{"compound": "NbTi2Ni2Si3", "space_group": "Pm", "method": "DFT-PBEsol", "mean distance from the Nb site to its 13 nearest neighbours [Å]": 2.843}